DFT results

At the HSE level, MgMnSe2 (P4/mmm, #123) (at 10 GPa) (remark: not the ground state) shows an average volume per atom of 18.3 Å³ per atom.
At the LDA level, simple cubic tin shows a calculated E_g of 0.00 eV. Experimentally, Sn (α, Fd-3m) has a band gap of 0.0 eV (300 K).
At the PET-OMat-S (machine-learned potential) level, SrAg2AuGa4 (I4/mmm, #139) (+3.6% uniaxial strain along [001]) (remark: doubtful: it relaxed to a cell whose proportions differ from the given one's by over 8%) shows an average volume per atom of 22.0 Å³ per atom.
At the GGA-PBEsol level, Mn2GeSe4 (I-42m) (-0.8% uniaxial strain along [001]) shows a mean transverse normal strain of 0.497 %.
At the LDA+U level, C20H8Cl2Mn2O8S2 (P-1) shows a calculated E_g of 2.03 eV.
According to GGA-PBEsol, MnFe3PdCo5 (Pmm2, #25) (remark: doubtful) has a ΔH_f of 0.07 eV atom⁻¹.
At the HSE level, Ti3SiB (Cmcm, #63) shows a DOS near E_F (about ±0.2 eV) of 0.482 states/eV per atom.
At the HSE level, ordered ZnS0.25Se0.75 (Pmn21, #31) shows a unit-cell edge length a of 7.951 Å, a lattice parameter b of 6.886 Å, a c-axis lattice parameter of 6.520 Å, a crystal density of 4.936 g/cm^3 and a mean nearest-neighbor separation of 2.396 Å.
At the HSE level, Sr2ScNbO6 (P4/mcc, #124) shows a ΔH_f of -3.27 eV atom⁻¹.
According to MACE-MPA-0 (machine-learned potential), TmCsTe2 (R-3m, #166) has a Hill-averaged shear modulus G_H of 14.38 GPa, a polycrystalline Young's modulus (Hill) of 36.24 GPa, a C11 of 45.34 GPa, a C12 of 11.81 GPa, a C13 of 15.33 GPa and a C33 of 52.29 GPa.
According to GW (G0W0@HSE06), C16H4Cl4N4 (P-1, #2) (+1% biaxial strain in the (010) plane) has a calculated minimum direct energy gap of 3.363 eV.
According to rMS-RPBEl, FeB-type titanium monosilicide (+4.5% shear strain between [010] and [001]) has a DOS near E_F (about ±0.2 eV) of 0.297 states/eV per atom, an energy difference ΔE with respect to the unstrained lattice of 8.985 meV atom⁻¹ and a shear stress σ_s of 4.264 GPa.
According to RPA@r²SCAN, AgSbTe2 (silver antimony telluride) (Amm2, #38) (remark: doubtful: it includes the strain energy of another functional's geometry) has a ΔE relative to Cmmm of 8.36 meV atom⁻¹.
According to PET-OMat-S (machine-learned potential), Fe3Se4 (C2/m) (-3% uniaxial strain along [100], other dimensions held) has an energy difference ΔE with respect to the unstrained lattice of 4.386 meV atom⁻¹ and a uniaxial stress (tension positive) of -2.885 GPa.
At the PBEsol+DMFT level, AgCu2VSe4 (P-42m, #111) shows a largest long-lived d-shell local moment in the paramagnetic state of 0.066 μB and a largest instantaneous d-electron local moment of 1.770 μB.
At the HSE level, ordered SrSe0.8Te0.2 (I4/m, #87) shows a calculated E_g of 2.93 eV.
At the r²SCAN+D3(BJ) level, Bi2Sb4Se9 (P-1, #2) shows a ΔH_f of -0.33 eV atom⁻¹.
At the r²SCAN level, AgNiSn (F-43m, #216) shows an average volume per atom of 18.2 Å³ per atom.
According to GGA-PBEsol, CaGa (Pnma, #62) has an average volume per atom of 25.5 Å³ per atom.
At the GGA-PBEsol level, PbCuO2 (Cmmm, #65) shows a ΔH_f of -0.72 eV atom⁻¹.
At the LDA level, Na2SeO4 (sodium selenate) (Cmcm, #63) (+0.75% uniaxial strain along [010]) shows a harmonic mean of the directional hole effective masses of 3.073 m_e.
According to r²SCAN+rVV10, YTi2Ir2 (I4/mmm, #139) has a DOS near E_F (about ±0.2 eV) of 0.913 states/eV per atom.
At the r²SCAN level, Pb2ZnHgTe4 (P2/m, #10) (at 3 GPa) shows a DOS near E_F (about ±0.2 eV) of 0.235 states/eV per atom.
According to r²SCAN+rVV10, Hf4NbS8Te2 (P3m1, #156) (+1% uniaxial strain along [11-20]) has a mean transverse normal strain of -0.193 %.